Simulation summary

r2SCAN molecular dynamics predicts that the recoil ejection of AlCl from the surface of initially bare Al(111), then modified (added Cl: 7.3 per nm²) (kick along the outward normal to the group fragment of 1 Al and 1 Cl as a whole with ligands that it shared with its neighbours, which has 8 Al-Al and 1 Cl-Al bonds to the surface and whose Al lies 5.72 Å below the highest atom, 0.83 nm² cell at 0 K, one trajectory after a recoil of 3.503 eV) has a magnetic moment within the fragment of 1 Al and 1 Cl's atomic spheres (at 171.07 fs) of 0.00 μB, a magnetic moment within the fragment of 1 Al and 1 Cl's atomic spheres (at 221.72 fs) of 0.00 μB, a magnetic moment within the fragment of 1 Al and 1 Cl's atomic spheres (at 284.05 fs) of 0.00 μB and a magnetic moment within the fragment of 1 Al and 1 Cl's atomic spheres (at 346.38 fs) of 0.00 μB.